Calculated properties

* gaseous BEtCl⁻, singlet, anion of: chloro(ethyl)boron: ωB97X-D3(BJ) center-to-ligand B-C separation 1.605 Å, internuclear separation R(B–Cl) 1.909 Å, ∠C–B–Cl 104 °
* monoclinic gallium sesquioxide, Fe interstitial (Fe_i), orientation-averaged, defect charge +1, spin moment 3 μ_B, concentration 1·10²⁰ cm⁻³, neglecting scattering by free electrons and holes: PBEsol (partly with r²SCAN force constants) + T-matrix and Boltzmann transport (remark: the same calculation in r2SCAN missed its lab check on dopants that give free carriers; the defect's scattering is probably a little low; leaves out scattering by the defect's spin or reorientation; rough, as an atom is too loosely held to be harmonic) phonon heat conductivity at a temperature of 200 K 18.6 W m⁻¹ K⁻¹, phonon heat conductivity at a temperature of 400 K 9.85 W m⁻¹ K⁻¹, phonon heat conductivity at a temperature of 600 K 6.81 W m⁻¹ K⁻¹
* gas-phase reaction Zn(nBu)Cl → ZnHCl + C4H8, C4H8: 1-butene: r²SCAN-D4//PBE0-D3(BJ) (remark: not checked against measurements) single-step barrier height in enthalpy at 298 K 187.7 kJ mol⁻¹
* the aqueous cleavage of the Si-N bond of Si(NHSiH3)2F-NHSiH3 (a cluster model of silicon nitride) by H3PO4, 3 further explicit waters, etchant at 1 mol/L, associative path: PBE0-D3(BJ)/SMD//B3LYP-D4 (remark: this method missed its lab check) free energy of the third transition state (Si-N bond breaking) with respect to the isolated reactants at 25 °C 9.8 kJ mol⁻¹, relative free energy of the product complex (PC) at 25 °C, with the sum of the isolated reactants set to zero -35.1 kJ mol⁻¹
* Al(CH3)3* + MoOCl3* → Al(CH3)3Cl* + MoOCl2* on Mo(110): rev-vdW-DF2 (remark: this method puts whole depositions too far uphill; a pose with a barely broken bond is lower) ΔE_rxn (species adsorbed separately) 0.84 eV
* monoclinic HfO2(010) between TiN(001) electrodes with 3.7 more O per nm², Hf atom (bonded to 5 O at 1.94 to 2.27 Å and 1 F at 2.20 Å; bonded to the added F; 3.0 Å into the monoclinic HfO2(010) from the electrode's outer plane) at F on O's site (2.0 Å into the monoclinic HfO2(010) from the electrode's outer plane) in a stack: r²SCAN ΔSCF (remark: atoms' shifts narrowly missed their lab check; one small model of the interface; a final state screened by an electron from the metal, up to 1 eV under the poorly screened one; the shift's zero is unsure by a few tenths of an eV; the frozen core made Hf's shifts 21% too large in test molecules) ΔBE(Hf 4f) vs. the defect-free m-HfO2(010) mean at 3–5.5 Å from the metal -0.02 eV
* gaseous RhBr3: r²SCAN-D4//PBE0-D3(BJ) (remark: a ground state's spin is unsure) E(triplet) − E(singlet) -15.2 kJ mol⁻¹, energy of the quintet relative to the singlet -2.6 kJ/mol
* the gas-phase protolysis SiH2Cl2 + HI → SiH2ClI + HCl: r²SCAN-D4//ωB97X-D3(BJ) Δ_rH(298 K) 17.4 kJ mol⁻¹
* HF* dissociation to F* and H* on δ-Ni2Si(100) with Ni termination (indexed with b < a < c): harmonic transition-state theory on r²SCAN+rVV10//rev-vdW-DF2 (remark: the same calculation in rev-vdW-DF2 missed its lab check on barriers) log₁₀ of the forward rate constant k_f (s⁻¹) at 200 °C 7.7, log₁₀ of the forward rate constant k_f (s⁻¹) at 300 °C 8.5, log₁₀ of the forward rate constant k_f (s⁻¹) at 400 °C 9.0, base-10 logarithm of the per-site reverse rate constant in s⁻¹ at 300 °C and unit coverages 1.3, log10 of the reaction probability per incident gas molecule at 300 °C -2.5
* bare W(110), reaction Si(OH)(OtBu)3 → C12H27O4Si* + H* (by C-H scission; Si(OH)(OtBu)3 = tris(tert-butoxy)(hydroxy)silane), 1.13 nm² cell, gas at 10 Pa: transition-state theory on optB88-vdW//r²SCAN+rVV10 (remark: r2SCAN+rVV10 missed its lab check on sticking probabilities; crowded by its periodic images; with estimated vibrations) log k_b (base 10, backward reaction, s⁻¹) at 250 °C 3.2, log10 of the reaction probability at 250 °C 0.0
* gaseous SeClI: PBE0-D3(BJ) molecular dipole 0.91 D, HOMO energy, E_HOMO -6.79 eV, calculated HOMO-LUMO energy gap 3.69 eV, E_ZPE 4.7 kJ mol⁻¹, standard molar entropy S°_m(298 K) 319 J/(mol K), calculated harmonic wavenumber of the strongest IR absorption band 415 cm^-1
* 4H-SiC (P63mc) with P on 6.25% of the C sites (3.0×10²¹ cm⁻³), periodic array of neutral dopants, site beside 4 Si (hexagonal), at the undoped r2SCAN lattice, site symmetry 3m, no spin-orbit coupling: TASK on r²SCAN geometries (remark: not checked against measurements; another form is close in energy, and other methods may prefer it; its carriers are neither clearly free nor bound; the conduction band edge is ill-defined) doping-induced shift of the lowest level of the split conduction band edge -1.538 eV, fraction of conduction-band-edge spectral weight in the lowest of the split levels 17 %, conduction band edge shift ΔE_c on doping (second-lowest split level) -0.119 eV, unfolding weight of the second CBM sublevel in order of increasing energy 13 %, doping-induced shift of the third-lowest sublevel of the split conduction band edge -0.040 eV, spectral weight of the third-lowest level into which the conduction band edge splits 55 %
* pseudomorphic V overlayer on Cu(110), 1 ML coverage: r²SCAN+rVV10 work function 4.20 eV, shortest distance between the first layer and substrate Cu atoms 2.57 Å, QTAIM (Bader) charge per atom of the first layer 0.58 e, abs(μ_spin) per atom (Hirshfeld, top layer) 2.74 μ_B, top-layer d-band center, ε_d − E_F 0.65 eV
* Si/Ti-terminated (131) surface of C54-type TiSi2 with an adsorbed CO layer (lattice constants a < b < c), simulation cell of 1.11 nm² in the surface plane: r²SCAN+rVV10//rev-vdW-DF2 (remark: not checked against measurements; lies above a mixture of thinner and denser layers in rev-vdW-DF2) E_ads per adsorbate at 11.8 nm⁻² (average, negative = bound) -1.08 eV
* gaseous MoMe3⁻, quintet, anion of: trimethylmolybdenum: PBE0-D3(BJ)//ωB97X-D3(BJ) (remark: the triplet is spin-contaminated, so the true gap may differ much; a ground state's spin is unsure) quintet-to-triplet electronic energy change 0.06 eV
* a-Si3N4 with 4.3 NH2/nm² and 4.3 NH/nm², reaction N-H* + SnCl4 → N-SnCl3* + HCl, 10 Pa gas pressure, 1.16 nm² cell: transition-state theory on r²SCAN+rVV10 (remark: not checked against measurements; its edge-sharing tetrahedra may be unusually reactive; one patch of a glass that a learned potential made; the slab has a lower form) E_a for desorption of the gaseous product (Arrhenius, 250 °C) 0.34 eV, log10 of the pre-exponential factor for product desorption in s⁻¹ at 250 °C 14.8, log10(k_des/s⁻¹) of the gaseous product at 250 °C 11.6